Q: What does RPBE on rescaled r2SCAN geometries give for the Si-Cl complex formed by replacing two Cu atoms with one Si and one Cl in cubic copper (Cu) (No. 225) (108-site supercell, 3.09 Å apart, on lattice sites 2.53 Å apart, sharing no host neighbours) (remark: the same calculation in r2SCAN missed its lab check on indium's pairs in Cu and Ag)?
A: The binding energy (positive for attraction) is -0.031 eV.

Q: What does RPBE on rescaled r2SCAN geometries give for the complex of substitutional Ru_Al with off-centre F_Al in cubic aluminum (Al) (No. 225) (108-atom host supercell) (remark: the same calculation in r2SCAN missed its lab check on indium's pairs in Cu and Ag; takes r2SCAN's k-mesh correction, which is too large for this functional; may include binding to the vacancy beside F; may not be converged with the k-mesh)?
A: The binding energy of the lowest-energy configuration found (positive = attractive) is 0.186 eV.